DFT-PBEsol predicts that MnRuP4 (P2/m) (remark: without LO-TO splitting) has a highest Γ-point phonon frequency of 456 cm^-1.